C12H16CuN2O8 [P-1] was studied in r2SCAN+rVV10, where its calculated smallest direct gap equals 1.78 eV.

C10H9NO [P21] was studied in r2SCAN+rVV10, where its calculated smallest direct gap equals 3.51 eV.

Within DFT-HSE06, Am2(CO3)2(C2O4)·2H2O [Amm2] is found to have a calculated smallest direct gap of 3.43 eV.

Within DFT-HSE06, GaSiTe3 [C2/m] is found to have a calculated smallest direct gap of 1.34 eV, a calculated band gap in the presence of spin-orbit coupling of 0.71 eV and a calculated direct band gap with SOC of 1.38 eV.

Within DFT-HSE06, BaYCuTeSe₂ [Cmcm, no. 63] is found to have a calculated smallest direct gap of 1.65 eV, a calculated band gap in the presence of spin-orbit coupling of 1.32 eV and a calculated direct band gap with SOC of 1.50 eV.

Ba6Bi2PN [P21/c] was studied in r2SCAN+rVV10, where its calculated smallest direct gap equals 0.84 eV and its calculated band gap in the presence of spin-orbit coupling equals 0.83 eV.

NaAg₂Be₂F₇ [R32, no. 155] was studied in DFT-HSE06, where its calculated smallest direct gap equals 4.41 eV and its calculated band gap in the presence of spin-orbit coupling equals 4.16 eV.

La₅Tc₂O₁₂ [C2/m, no. 12] was studied in DFT-HSE06, where its calculated smallest direct gap equals 0.64 eV.

CaSn4Se5 [Immm] was studied in DFT-HSE06, where its calculated smallest direct gap equals 0.40 eV, its calculated band gap in the presence of spin-orbit coupling equals 0.24 eV and its calculated direct band gap with SOC equals 0.30 eV.

Ba₃Ga₂N₄ [C2/c, no. 15] was studied in DFT-HSE06, where its calculated smallest direct gap equals 2.46 eV and its calculated band gap in the presence of spin-orbit coupling equals 2.46 eV.

Within DFT-HSE06, Ag₅(AsO₄)Se [P4/nmm, no. 129] is found to have a calculated smallest direct gap of 1.48 eV and a calculated band gap in the presence of spin-orbit coupling of 1.11 eV.

Within DFT-r2SCAN, K₃Al₂(PO₄)₃ [Pna2₁, no. 33] is found to have a calculated smallest direct gap of 5.19 eV.

Within DFT-HSE06, LiSeF₅ [Cc, no. 9] is found to have a calculated smallest direct gap of 7.21 eV and a calculated band gap in the presence of spin-orbit coupling of 7.14 eV.

SrGe2P2 [P42mc] was studied in DFT-HSE06, where its calculated smallest direct gap equals 1.23 eV and its calculated band gap in the presence of spin-orbit coupling equals 1.12 eV.

TlCeCdBr₆ [P3̄1c, no. 163] was studied in r2SCAN+U, where its calculated smallest direct gap equals 2.13 eV and its calculated band gap in the presence of spin-orbit coupling equals 2.04 eV.

CeBi₂Cu₂O₄S₂ [I4/mmm, no. 139] was studied in DFT-HSE06, where its calculated smallest direct gap equals 0.54 eV.

Within r2SCAN+rVV10, Ra₂AtBrF₂ [P4mm, no. 99] is found to have a calculated smallest direct gap of 4.40 eV, a calculated band gap in the presence of spin-orbit coupling of 3.58 eV and a calculated direct band gap with SOC of 3.58 eV.

Within DFT-HSE06, NaCd₂GaTe₄ [I4̄2m, no. 121] is found to have a calculated smallest direct gap of 1.79 eV, a calculated band gap in the presence of spin-orbit coupling of 1.55 eV and a calculated direct band gap with SOC of 1.55 eV.

CoGaCr₂O₆ [R3, no. 146] was studied in DFT-HSE06, where its calculated smallest direct gap equals 3.60 eV.

Within DFT-HSE06, Ba₂GdNbO₆ double perovskite [I4/m, no. 87] is found to have a calculated smallest direct gap of 4.57 eV.

Within DFT-HSE06, NaAlTe2 [I4/mcm] is found to have a calculated smallest direct gap of 2.04 eV, a calculated band gap in the presence of spin-orbit coupling of 1.92 eV and a calculated direct band gap with SOC of 2.03 eV.

Within r2SCAN+rVV10, C₁₄H₁₃N₅OZn [P1̄, no. 2] is found to have a calculated smallest direct gap of 2.60 eV.

Y₂ZnSe₄ spinel was studied in GW (G0W0 from r2SCAN), where its calculated smallest direct gap equals 1.60 eV, its quasi-particle pole strength at the valence band top equals 0.77, its QP weight at the CBM equals 0.79, its calculated band gap in the presence of spin-orbit coupling equals 1.46 eV and its calculated direct band gap with SOC equals 1.46 eV.

SrLaMnSbO₆ [Pc, no. 7] was studied in r2SCAN+U, where its calculated smallest direct gap equals 2.57 eV and its calculated band gap in the presence of spin-orbit coupling equals 2.54 eV.

C2H8N5O3P [P21/c] was studied in DFT-HSE06, where its calculated smallest direct gap equals 5.42 eV and its calculated band gap in the presence of spin-orbit coupling equals 5.42 eV.

Within DFT-HSE06, NiS2 [R-3m] is found to have a calculated smallest direct gap of 1.05 eV and a calculated band gap in the presence of spin-orbit coupling of 0.54 eV. Experimentally, NiS2 (vaesite, Pa-3) has a band gap of 0.27 eV (300 K, approximate value).

Within DFT-HSE06, C₁₈H₃₂Cl₂CoN₁₂O₄ [P1̄, no. 2] is found to have a calculated smallest direct gap of 4.60 eV.

Within DFT-HSE06, Bi7Nb3O18 [P1] is found to have a calculated smallest direct gap of 3.29 eV, a calculated band gap in the presence of spin-orbit coupling of 3.25 eV and a calculated direct band gap with SOC of 3.25 eV.

Within DFT-HSE06, Na₂LiAlH₆ [R3̄, no. 148] is found to have a calculated smallest direct gap of 4.45 eV and a calculated band gap in the presence of spin-orbit coupling of 4.04 eV.

Within DFT-HSE06, Na2CuP2O7 [C2/c] is found to have a calculated smallest direct gap of 4.33 eV.

Within DFT-HSE06, RbCo(SeO₄)₂ [P1̄, no. 2] is found to have a calculated smallest direct gap of 2.91 eV.

Within r2SCAN+rVV10, NaTlSe [Pnma, no. 62] is found to have a calculated smallest direct gap of 1.55 eV and a calculated band gap in the presence of spin-orbit coupling of 1.17 eV.